Simulation summary

With DFT-PBEsol, we obtain for tetragonal Ni$_4$W in I4/m an electronic DOS in a window of about ±0.4 eV centered on the Fermi energy of 1.006 states/eV per atom. With DFT-HSE06, we obtain for the point defect Si$_{\mathrm{i}}^{×}$ in orthorhombic Sn$_3$Ge$_3$Si in Imm2 (28 atoms/cell) an electronic DOS in a window of about ±0.4 eV centered on the Fermi energy of 0.141 states/eV per atom. With DFT-PBEsol, we obtain for tetragonal ScBaP in P4/nmm an electronic DOS in a window of about ±0.4 eV centered on the Fermi energy of 1.042 states/eV per atom. With vdW-DF, we obtain for a neutral Ti vacancy in Zr5TiZn4 in P4/mmm (40-atom cell) an electronic DOS in a window of about ±0.4 eV centered on the Fermi energy of 0.876 states/eV per atom. With DFT-PBEsol, we obtain for the point defect Va$_{\mathrm{Cu}}^{×}$ in cubic CuTa$_3$ in Pm$\bar{3}$n (32 atoms/cell) an electronic DOS in a window of about ±0.4 eV centered on the Fermi energy of 1.122 states/eV per atom. With r2SCAN+rVV10, we obtain for the point defect Va$_{\mathrm{N}}^{×}$ in triclinic Ti$_6$CN$_2$O$_3$ in P$\bar{1}$ (36 atoms/cell) an electronic DOS in a window of about ±0.4 eV centered on the Fermi energy of 0.468 states/eV per atom. Calculations on the point defect Pb$_{\mathrm{Sb}}$ in hexagonal Ti$_4$C$_2$SbP in P$\bar{6}$m2 (1/4 substitution) with DFT-r2SCAN yield an electronic DOS in a window of about ±0.4 eV centered on the Fermi energy of 0.448 states/eV per atom. Calculations on Ag substituting for Cu in Mg4AuCu in I422 (1 in 4) with DFT (LDA) yield an electronic DOS in a window of about ±0.4 eV centered on the Fermi energy of 0.360 states/eV per atom. With DFT-HSE06, we obtain for the point defect Va$_{\mathrm{Hf}}^{×}$ (6-fold site) in hexagonal SnHf$_3$N$_2$ in P6$_3$/mmc (36 atoms/cell) an electronic DOS in a window of about ±0.4 eV centered on the Fermi energy of 0.247 states/eV per atom. Calculations on the point defect Cd$_{\mathrm{Au}}$ in tetragonal SnAuPd in I4mm (1/9 substitution) with DFT-PBEsol yield an electronic DOS in a window of about ±0.4 eV centered on the Fermi energy of 0.366 states/eV per atom. Calculations on the point defect Va$_{\mathrm{W}}^{×}$ in orthorhombic WV$_2$Si$_6$ in C222 (36 atoms/cell) with r2SCAN+rVV10 yield an electronic DOS in a window of about ±0.4 eV centered on the Fermi energy of 0.386 states/eV per atom. Calculations on the point defect Cl$_{\mathrm{S}}$ (site 1 of 4) in monoclinic Sn$_3$TaS$_8$ in P2/m (1/16 substitution) with DFT-r2SCAN yield an electronic DOS in a window of about ±0.4 eV centered on the Fermi energy of 0.287 states/eV per atom. With HISS, we obtain for the point defect Va$_{\mathrm{In}}^{×}$ in orthorhombic InAu$_2$Mg$_3$ in Pmc2$_1$ (24 atoms/cell) an electronic DOS in a window of about ±0.4 eV centered on the Fermi energy of 0.279 states/eV per atom. With BEEF-vdW, we obtain for Te substituting for Se (2-fold site) in a sheet of WSnS2Se2 (8.33% Te) an electronic DOS in a window of about ±0.4 eV centered on the Fermi energy of 0.381 states/eV per atom. Calculations on VPtSSe3 in Cm with DFT (LDA) yield an electronic DOS in a window of about ±0.4 eV centered on the Fermi energy of 0.534 states/eV per atom, a spin polarization near E$_F$ of 47.32 % and a maximum spin magnetic moment on a single atom of 1.013 μ_B. With DFT-r2SCAN, we obtain for a neutral La-on-Ag antisite in La5AgSn2 in I4/mmm (32-atom cell) an electronic DOS in a window of about ±0.4 eV centered on the Fermi energy of 1.019 states/eV per atom.